Q: What does DFT-PBEsol give for D019 V$_{3}$Sn?
A: The DOS near E$_{F}$ (about ±0.2 eV) is 1.363 states/eV per atom.

Task: estimate the DFT-PBEsol result for WRuCoAl (Pmmm).
Answer: DOS near E$_{F}$ (about ±0.2 eV) 0.538 states/eV per atom, average Fermi velocity 3.913 10⁵ m/s, spin polarisation of the electronic states near the Fermi level 31.81 %, polycrystalline shear modulus in the Voigt-Reuss-Hill approximation 97.00 GPa, Hill-averaged Young's modulus 258.0 GPa and maximum site-projected spin moment 1.221 Bohr magnetons

Task: estimate the v2-sregTM result for Ba$_{2}$PdNiSb$_{2}$ (P$\bar{6}$m2) (+2.4% biaxial strain in the (0001) plane, other dimensions held).
Answer: DOS near E$_{F}$ (about ±0.2 eV) 0.776 states/eV per atom, spin polarisation of the electronic states near the Fermi level -33.32 % and maximum site-projected spin moment 0.344 Bohr magnetons

Q: What does DFT (LDA) give for Co2NiAl5 (I4mm)?
A: The DOS near E$_{F}$ (about ±0.2 eV) is 0.504 states/eV per atom.